According to GGA-PBEsol, Be2Mg2SeTe3 in R3m, No. 160 has a lowest optical phonon frequency at Γ (imaginary shown as negative) of 25.93 cm⁻¹, a ⟨ε_∞⟩ of 6.357, a direction-averaged n(0) of 2.521 and a signed birefringence (n_ε − n_ω) of -0.026.

At the SevenNet-l3i5+D3(BJ) (machine-learned potential) level, YFClI in R3m shows a lowest optical phonon frequency at Γ (imaginary shown as negative) of 74.82 cm⁻¹.

According to GGA-PBEsol, NbWTiC3 in Cm, No. 8 has a lowest optical phonon frequency at Γ (imaginary shown as negative) of 138.3 cm⁻¹.

According to r²SCAN, NiCo5 in P2/m, No. 10 has a lowest optical phonon frequency at Γ (imaginary shown as negative) of 122.4 cm⁻¹.

At the MEAM (force field) level, L10 VPt (+4.5% (100) biaxial strain) shows a lowest optical phonon frequency at Γ (imaginary shown as negative) of 104.5 cm⁻¹.

At the HSE level, CdBi2Te2Se2 in C2 (on the lattice of CdIn2Te2Se2) shows a lowest optical phonon frequency at Γ (imaginary shown as negative) of -28.70 cm⁻¹.

According to EAM (force field), AgNi7 in P4/mmm, No. 123 (at the lattice parameters of AgCu7) has a lowest optical phonon frequency at Γ (imaginary shown as negative) of 53.69 cm⁻¹.

At the PET-MAD-S 1.6 (machine-learned potential) level, Tl2SnPbSe3 in Cm, No. 8 (at the lattice parameters of Tl2SnPbS3) shows a lowest optical phonon frequency at Γ (imaginary shown as negative) of 33.13 cm⁻¹.

At the r²SCAN level, Ba3FeBi2O9 in P-3m1, No. 164 shows a lowest optical phonon frequency at Γ (imaginary shown as negative) of 73.43 cm⁻¹.

According to r²SCAN, TiPtZnIn in F-43m, No. 216 has a lowest optical phonon frequency at Γ (imaginary shown as negative) of 95.57 cm⁻¹.

At the r²SCAN level, ordered In0.8Ga0.2P in R3m, No. 160 shows a lowest optical phonon frequency at Γ (imaginary shown as negative) of 41.37 cm⁻¹, a mean phonon thermal conductivity κ_ph at a temperature of 300 K of 35.13 W/mK, a κ_L (⊥ c, 300 K) of 37.46 W/mK and an average lattice thermal conductivity of the isotopically pure crystal at room temperature of 35.51 W/mK.

At the GGA-PBEsol level, Mg2ZnCdHf2O8 in Imm2, No. 44 (at the lattice parameters of Mg2ZnCdPt2O8) shows a lowest optical phonon frequency at Γ (imaginary shown as negative) of 63.43 cm⁻¹.

According to r²SCAN, Ga3BP4 in Amm2, No. 38 has a lowest optical phonon frequency at Γ (imaginary shown as negative) of 86.73 cm⁻¹, a mean phonon thermal conductivity κ_ph at a temperature of 300 K of 33.57 W/mK and an average lattice thermal conductivity of the isotopically pure crystal at room temperature of 35.18 W/mK.

According to rev-vdW-DF2, HfRh2Cu in P4/mmm, No. 123 has a lowest optical phonon frequency at Γ (imaginary shown as negative) of 110.0 cm⁻¹.

At the HSE level, Ag3Ga in Pm-3m, No. 221 (-1.6% (111) biaxial strain) shows a lowest optical phonon frequency at Γ (imaginary shown as negative) of 85.18 cm⁻¹.

According to Stillinger-Weber (force field), Cd3HgZn2Te6 in Cm, No. 8 (under biaxial strain of +3% in the (100) plane, other dimensions fixed) has a lowest optical phonon frequency at Γ (imaginary shown as negative) of 45.57 cm⁻¹.